Simulation summary

## shorted metal-ferroelectric-metal structure of Pca2_1 Hf0.5Zr0.5O2(001) with Ti-terminated TiN(111) as top and bottom electrodes, 8 cation planes thick, ordered alloy, rock-salt TiN strained to fit the film, abrupt single-domain model, polarization counted from cubic fluorite, polarized from bottom to top, with one added H atom between cation planes 3 and 4 from the bottom, one per 79 Å², neutral cell, planes counted from the interface that the polarization points away from
r²SCAN+rVV10 results
remark: not checked against measurements; the film became distorted at an interface
defect-induced band shift relative to the Fermi level in cation plane 1: -0.05 eV
defect-induced band shift relative to the Fermi level in cation plane 2: -0.23 eV
defect-induced band shift relative to the Fermi level in cation plane 3: -0.34 eV
defect-induced band shift relative to the Fermi level in cation plane 4: -0.34 eV
defect-induced band shift relative to the Fermi level in cation plane 5: -0.26 eV
defect-induced band shift relative to the Fermi level in cation plane 6: -0.13 eV